DFT results

L12 Ni$_3$Ge, Mn-for-Ge substitution (Mn$_{\mathrm{Ge}}$), 1 of 8 replaced / r²SCAN+rVV10 / substitution energy: 0.54 eV